Computed values

B substituting for Si at the coincidence interface of C54 TiSi2(001) with N-terminated wurtzite AlN(000-1), one solute per 0.79 nm² of interface, 4:9 surface-cell match, rotation angle 0.1°, AlN under 2.5% and 1.9% in-plane strain, a shortest, c longest | GGA-PBEsol (remark: the same calculation in r2SCAN missed its lab check; an idealized interface, with no sites tried inside the AlN; a lower, rearranged form isn't counted; the conductor would break within itself first; the fracture surfaces are metastable) | Rice-Wang strengthening energy per solute atom (positive = strengthening, negative = embrittling), solute remaining on the TiSi2 surface -0.48 eV
SrTiO3 with an amorphous structure, reaction Sr-O + HF → Sr-F + H-O of one molecule with one Sr-O bond, site: one bond selected for low TS energy, length: 2.66 Å, attacked Sr neighbours: 7 O, leaving O neighbours: 1 Ti + 3 Sr, angles to the bond at O: 81°, 107°, 136° | PBE0-D3(BJ) on r2SCAN+rVV10 geometries (remark: the same calculation in r2SCAN+rVV10 missed its lab check on reaction energies; a learned potential made the glass; other bonds change too; the search is unsure in glasses with a metal; the molecule falls apart with no barrier; the attacked bond doesn't fully break) | reaction energy relative to the gas-phase molecule and the pristine glass (negative = exothermic) -1.40 eV
dissociation of adsorbed cyclo[C(CHO)CHCHCHCH] into cyclo[C(CO)CHCHCHCH]* and H* on Pt(111) | optB88-vdW//rev-vdW-DF2 (remark: not checked against measurements) | reaction energy with each species adsorbed separately -0.41 eV
beryllium- and titanium-codoped wurtzite AlN, with 4.17% and 4.17% of cation sites occupied, respectively, 0 GPa, Al44Be2Ti2N48 quasirandom supercell, single configuration, one polar domain | r2SCAN+rVV10 (remark: this method missed its lab check) | piezoelectric modulus d33 5.7 pm/V | piezoelectric modulus d31 -2.2 pm/V | piezoelectric modulus d15 -2.2 pm/V | clamped-film piezoelectric coefficient d33,f along c 4.30 pm/V
the reaction BCl2* → BCl* + Cl* on Rh(100) | harmonic transition-state theory on r2SCAN+rVV10//rev-vdW-DF2 (remark: the same calculation in rev-vdW-DF2 missed its lab check on barriers; no saddle was found on the path) | base-10 logarithm of the forward reaction rate constant in s⁻¹ at 200 °C 10.5 | base-10 logarithm of the forward reaction rate constant in s⁻¹ at 300 °C 11.1 | base-10 logarithm of the forward reaction rate constant in s⁻¹ at 400 °C 11.6 | common logarithm of the rate constant of the back reaction in s⁻¹ per site, at 300 °C and unit coverages -1.3
gas-phase dissociative electron attachment e⁻ + Ti(tBu)(OMe)3 → Ti(OMe)3 + tBu⁻ | PBE0-D3(BJ)//ωB97X-D3(BJ) (remark: not checked against measurements) | 0 K thermochemical threshold energy 2.18 eV
non-crystalline In-Zn oxide of metal composition In:Zn = 5:1, In atom (bonded to 5 O; 2.69 Å from the defect) at an O vacancy holding two H (charge +2; as one H on metal and a hydroxyl; the missing O was bonded to 2 In and 1 Zn; nearest metals Zn at 1.9 Å, In at 2.3 Å, In at 2.5 Å, Zn at 2.7 Å and In at 3.4 Å) | LAK on r2SCAN geometries (remark: such values missed their lab check, which had only other elements; a learned potential made the glass) | ¹¹⁵In quadrupolar coupling constant C_Q 294 MHz
amorphous In-Ga-Zn oxide (In:Ga:Zn = 1:2:1), Zn atom (neighbours O at 1.82, 1.88 and 1.94 Å; nearest metal Ga at 2.72 Å; 3.38 Å from the defect) at an O vacancy (charge +2; the missing O was bonded to 1 In, 1 Ga and 2 Zn; nearest metals Ga at 2.5 Å, In at 2.6 Å, Zn at 2.6 Å, Zn at 3.4 Å and Ga at 3.5 Å) | r2SCAN meta-GGA (remark: such values missed their lab check; a learned potential made the glass) | ⁶⁷Zn C_Q 50.9 MHz | quadrupolar asymmetry 0.67
N-decorated O vacancy near the SiO2/Si(001) interface in model 2, 0.8 Å deep in Si, measured from interface 1 | HISS (remark: one site in one model; includes a wider rearrangement of the stack; its depth differs with its charge; not checked against measurements) | defect passivation energy with chemical potentials set by N2 molecules (Fermi energy at Si midgap, negative if exothermic) -1.08 eV | passivation energy with NH3, releasing 3/2 H2 (negative if exothermic, Fermi level at Si midgap) 0.14 eV
short-circuited Mo(110)/Hf0.5Zr0.5O2(001)/Mo(110) capacitor with a polar Pca2_1 film, 8 cation planes thick, ordered alloy, bcc Mo strained to fit the film, abrupt single-domain model, polarization counted from cubic fluorite, with 1/2 O added and 1/2 H added for each outermost cation at its top interface, at the top electrode | TASK on r2SCAN+rVV10 geometries (remark: the same calculation in r2SCAN+rVV10 missed its lab check; includes any change in the interface's bonding) | ΔφBn on switching P from pointing toward the electrode to pointing away from it 0.31 eV
MgO, point defect Rh(Mg), N↑ − N↓ equivalent to 0 μB at q = +1 and 1 μB at q = 0 | DD-r2SCAN (remark: such values missed their lab check) | lattice relaxation energy in charge state +1, starting from the relaxed structure of charge state 0 1.67 eV | Huang–Rhys S of the final charge state +1 after a vertical transition at the geometry of charge state 0 23 | effective phonon frequency ħΩ for charge state +1 in the +1/0 configuration coordinate diagram 69 meV | lattice relaxation energy in charge state 0, starting from the relaxed structure of charge state +1 1.80 eV | Huang–Rhys S of the final charge state 0 after a vertical transition at the geometry of charge state +1 25 | effective phonon frequency ħΩ for charge state 0 in the +1/0 configuration coordinate diagram 67 meV
(001) face of monoclinic HfO2, reconstructed while bare and then modified by replacing O with 2 Cl at 0.9 per nm², recoil ejection of HfCl from the surface, entire HfCl fragment knocked perpendicularly away from the surface, initially held by 4 Hf–O bonds with its Hf atom 1.77 Å lower than the highest atom, lateral cell area 1.06 nm², 0 K | r2SCAN molecular dynamics (remark: not checked against measurements; may be off, as the trajectory didn't conserve energy well) | outward translational energy of desorbed HfClO2 (estimated, 20.65 eV recoil) 0.01 eV
zircon-type ZrSiO4, point defect Pt(Si) | DD-RSH-CAM | nearest-neighbour Pt–O distance, charge state +2 1.81 Å | magnitude of the Pt displacement from its lattice site for defect charge +2 0.43 Å | nearest-neighbour Pt–O distance, charge state +1 1.82 Å | magnitude of the Pt displacement from its lattice site for defect charge +1 0.02 Å | nearest-neighbour Pt–O distance, charge state 0 1.85 Å | magnitude of the Pt displacement from its lattice site for defect charge 0 0.07 Å
C on O's site with added H near the interface of amorphous Al2O3 on bixbyite In2O3(001), 0.4 Å into the amorphous Al2O3 from interface 1 | HISS (remark: one site in one model; one charge is only metastable; the passivant doesn't stay bonded at the defect; the defect moves or rebonds away from this site; includes a wider rearrangement of the stack; an unsure charge correction; the same calculation in HSE06 missed its lab check) | E(+5/+4) − EV in bixbyite In2O3 4.95 eV
amorphous Ga-Zn oxide (Ga:Zn = 1:2), Zn atom (neighbours O at 1.92, 2.01 and 2.02 Å; H at 1.60 Å; nearest metal Zn at 2.80 Å; 1.6 Å from the defect) at interstitial H (charge -1; as H on metal; nearest metals Zn at 1.6 Å, Zn at 1.7 Å, Ga at 2.7 Å, Zn at 3.0 Å and Ga at 3.5 Å) | r2SCAN meta-GGA (remark: such values missed their lab check; a learned potential made the glass; usually not the lowest form at this charge; includes a lasting rearrangement of the glass) | ⁶⁷Zn C_Q -17.7 MHz | quadrupolar asymmetry 0.29
aqueous oxidation of the Si(OH)-Si back bond at a corner site of an H-capped Si10 cluster modelling silicon (111), by H2O2 with HCl, multi-step oxidation pathway, 3 extra explicit waters, 1 mol L⁻¹ pre-associated etchant | PBE0-D3(BJ)/SMD//B3LYP-D4 (remark: this method missed its lab check) | reactant-complex free energy at 25 °C, referenced to the free reactants 16.1 kJ mol⁻¹ | ΔG‡(TS1) vs. separated reactants (Si–O formation + H transfer, 25 °C) 90.0 kJ mol⁻¹ | G(adduct intermediate) − G(separated reactants) at 25 °C 83.9 kJ mol⁻¹ | Gibbs free energy of TS2 (Si–O formation, Si–Si and O–O cleavage, H transfer) relative to the separated reactants at 25 °C 102.3 kJ mol⁻¹ | G(product complex) − G(separated reactants) at 25 °C -468.6 kJ mol⁻¹
hydroxylated wurtzite ZnO(0001), with 5.6 bridging OH per nm², O atom (in C2H7InNO; bonded to H and In) of the adsorbed product of the step O-In(NMe2)2* + H2O → O-In(NMe2)(OH)* + HNMe2 (earlier: In(NMe2)3 monomer binds at O-H and loses NMe2 as HNMe2), coverage 0.92 per nm² | r2SCAN+rVV10 (remark: the slab has an unscreened polarization field; the product may have lower forms) | O-H bond distance 0.96 Å | O-In bond distance 2.01 Å | Δz above the uppermost heavy atom of the adsorbate-free surface 3.5 Å
interstitial carbon close to the interface of SiO2 with the (11-20) face of 4H-SiC, 1.3 Å into the amorphous SiO2 from interface 2, bonded to 1 C + 1 H + 1 O + 1 Si at charge +2, bonded to 1 O + 2 Si at charge -2 | HSE06 hybrid DFT (remark: one site in one model; shallow levels aren't counted; the defect moves or rebonds away from this site) | most stable defect charge state at the valence-band edge of 4H-SiC 2 e | thermodynamically stable charge state with the Fermi level at the 4H-SiC CBM 0.00 e
β-Si3N4(0001) with 6.0 F and 6.0 NH per nm², Hf atom (bonded to 4 Br, and to F of the surface) of intact adsorbed HfBr4, coverage 0.67 per nm² | r2SCAN+rVV10 | minimum bond distance r_min(Hf–Br) 2.45 Å | longest Hf–Br bond 2.49 Å | adsorbate–surface Hf–F bond length 2.48 Å | Δz above the uppermost heavy atom of the adsorbate-free surface 2.5 Å
amorphous InGaZnO4 with 6.9 OH per nm², band of the O-H stretch of weakly hydrogen-bonded OH bonded to two Zn (one mode per cell) at the reacting site after the step O-H* + SiH3(NiPr2) → O-SiH3* + HNiPr2, 1.2 nm² cell | rev-vdW-DF2 (remark: such values missed their lab check in r2SCAN+rVV10; one small patch, and a learned potential made the glass; the product may have lower forms) | harmonic wavenumber 3494 cm⁻¹
Si(111), with one OH on each top Si atom, after replacing 5.2 OH per nm² by F, removal of one surface atom as SiF2(g), 1.15 nm² cell | rev-vdW-DF2//r2SCAN+rVV10 (remark: not checked against measurements; an upper bound) | E_removal (easiest site found, any ligands from the surface) 4.56 eV
α-cristobalite SiO2(101) surface with a single-silanol density of 4.9 nm⁻², reaction O-AlMeCl* + OH → O-AlCl(OH)* + Me (ligand's substitution by a radical; following O-H* + AlMe2Cl → O-AlMeCl* + CH4; the grafted Al is bonded to one O and one OH of the surface), in-plane supercell area 1.63 nm² | r2SCAN+rVV10 (remark: the surface has already gained unpaired spins) | ΔZPE_ads before reaction 0.04 eV
shorted capacitor of polar (Pca21) Hf0.5Zr0.5O2 (001) on Ti-ended TiN(111) and under Mo(110), 8 cation planes thick, ordered alloy, rock-salt TiN and bcc Mo strained to fit the film, abrupt single-domain model, polarization counted from cubic fluorite, at the bottom electrode | RPBE on r2SCAN+rVV10 geometries (remark: the same calculation in r2SCAN+rVV10 missed its lab check; includes any change in the interface's bonding) | ΔφBn on switching P from pointing toward the electrode to pointing away from it 0.56 eV
reaction Ru(cymene)(tmm)* + O* → Ru(cyclo[C(CH(CH3)2)CHCHC(CH2)CHCH])(tmm)* + OH* on Ru(0001) precovered with 5.0 O per nm², 1.59 nm² cell, cymene: p-cymene, tmm: trimethylenemethane | RPBE//rev-vdW-DF2 (remark: the clean surface's cell may differ in width) | ETS(covered) − ETS(clean), both relative to the gas phase 0.60 eV